Simulation summary

DFT (r2SCAN) gives monoclinic Y2Mg3Cu2 (space group C2/m) a states at the Fermi level per eV per atom of its element (Y 4d) of 1.20 and a states at the Fermi level per eV per atom of its element (Cu 3d) of 0.079.